Calculated properties

formula, space group, system, functional, remark, result, measured
D019 Fe3Ga, "P63/mmc, #194", -, DFT (PBEsol), -, N(E) within ~0.2 eV of EF 0.771 states/eV per atom; spin polarization around the Fermi energy 13.17 %; maximum atom-resolved spin moment 2.169 μ_B, "Fe3Ga (Fm-3m): ordered moment 1.5 μB (for Fe, 298 K, site A)"
TaNiSi4, R-3m, -, DFT (r2SCAN), -, V/N 14.7 A^3/atom, -
Mg3CuAl3Si2, "P-62m, #189", -, DFT (PBEsol), -, calculated energy gap 0.00 eV, -
chalcopyrite MgGeAs2, -, -, hybrid DFT (HSE06), -, calculated energy gap 1.54 eV, -
Fe3Al2Si, "P4/mmm, #123", -, DFT (PBEsol), doubtful: it relaxed to a cell whose proportions differ from the given one's by over 8%, lowest Γ-point phonon frequency excluding acoustic modes (imaginary reported as negative) 174.2 1/cm, -
Ti2VW, "Fm-3m, #225", -, DFT (PBEsol), -, bulk elastic modulus 155 GPa, -
ZrZnSb2, "Amm2, #38", -, DFT (r2SCAN), -, ΔEf -0.42 eV/atom, -
Zn2SeTe, P-4m2, -, DFT-LDA, -, V/N 24.0 A^3/atom, -
CuAlS2, "P63/mmc, #194", -, r2SCAN+D4, -, lowest Γ-point phonon frequency excluding acoustic modes (imaginary reported as negative) 22.52 1/cm; direction-averaged optical dielectric constant 6.317; orientationally averaged refractive index in the long-wavelength limit 2.513, "CuAlS2 (chalcopyrite, I-42d): refractive index 2.4"
LiMgBi, "P63mc, #186", -, PBE0, -, calculated energy gap 1.27 eV, "LiMgBi (antifluorite type, F-43m): band gap 0.4 eV"
Mg3Te2S, "Cm, #8", -, HSE06+D3(BJ), -, calculated energy gap 2.61 eV, -
Ag2CuAsO4, "P1, #1", -, DFT (r2SCAN), -, V/N 13.5 A^3/atom, -
AlGaN2, "R3m, #160", "biaxial ε∥ = -0.8%, (0001) plane", DFT (r2SCAN), -, lattice parameter along the a axis 3.110 Å; lattice parameter c 30.83 Å; D_calc 4.811 g/cc; mean distance to the closest neighbouring atom 1.901 Å; minimum first-shell distance around N 1.881 Å; maximum first-shell N–neighbour separation r_max 1.956 Å, -
GaPd2Cu, "Fm-3m, #225", -, hybrid DFT (HSE06), -, N(E) within ~0.2 eV of EF 0.342 states/eV per atom; mean Fermi velocity ⟨vF⟩ 8.824 10⁵ m/s, -
ZrHfPt, "P4/nmm, #129", in the ZrTiPt lattice, MS2, doubtful, N(E) within ~0.2 eV of EF 0.487 states/eV per atom, -
AgIn2AsS2, "I-4m2, #119", under 1 GPa, MACE-MPA-0 (machine-learned potential), without LO-TO splitting, highest phonon wavenumber at q = 0 (without LO–TO splitting) 278 1/cm, -
GeP, "R-3m, #166", -, DFT-LDA, -, N(E) within ~0.2 eV of EF 0.083 states/eV per atom, -
AlGa3Se2S2, "Pm, #6", -, r2SCAN+D3(BJ), -, ΔEf -0.81 eV/atom, -
Sn2Sb2Te5, "P-3m1, #164", -, mBEEF, -, directionally averaged hole effective mass (harmonic mean) 0.121 m₀, -
Cu2InGaS4, I-4, +0.75% uniaxial strain along [110], DFT (PBEsol), -, "energy relative to the unstrained structure 0.295 meV per atom; uniaxial stress (+ tensile, − compressive) 0.647 GPa", -
Cu3AsSe3S, "R3m, #160", -, r2SCAN-L, -, ΔEf -0.18 eV/atom, -
CaS2, "I4/mcm, #140", -, GLLB-SC, -, directionally averaged hole effective mass (harmonic mean) 0.532 m₀, -
WRu3Al2, P4/mmm, -1% biaxial strain in the (100) plane, hybrid DFT (HSE06), -, calculated energy gap 0.00 eV, -
Pt4Ni, "I4/m, #87", -, MACE-MPA-0 (machine-learned potential), -, V/N 14.9 A^3/atom, -
K2Cd2SnTe4, "C2/m, #12", -, DFT (PBEsol), -, static k value 24.9, -
Ag2B2SeTe3, "C2, #5", -, PET-OMat-S (machine-learned potential), -, V/N 23.3 A^3/atom, -
Pb3SnS4, R-3m, at 6 GPa, DFT-LDA, -, lowest Γ-point phonon frequency excluding acoustic modes (imaginary reported as negative) 51.45 1/cm, -
CsSnGaF6, P1, -3.6% uniaxial strain along [001], DFT (r2SCAN), doubtful, "energy relative to the unstrained structure 1.068 meV per atom; uniaxial stress (+ tensile, − compressive) -0.501 GPa", -
Ba2PbSnO6, "C2/m, #12", -, DFT (PBEsol), doubtful, direction-averaged optical dielectric constant 6.523; orientationally averaged refractive index in the long-wavelength limit 2.554, -
Ba2AgAuSb2, "Pc, #7", +1% uniaxial deformation along [100], DFT (r2SCAN), -, lattice parameter along the a axis 6.827 Å; b-axis length 6.737 Å; lattice parameter c 8.978 Å; D_calc 7.155 g/cc; mean distance to the closest neighbouring atom 3.051 Å; minimum first-shell distance around Sb 2.758 Å, -
RbLiSe, P4/nmm, -, PBEsol on HSE06 bands with spin–orbit coupling, -, "directionally averaged electron mobility at 300 K 81.92 cm²/(V s); basal-plane electron mobility at 300 K 82.04 cm²/(V s); μe,∥c (300 K) 81.70 cm²/(V s)", -
Pb3CdSe2Te2, "R3m, #160", -, M06-SX, -, calculated direct band gap 1.655 eV, -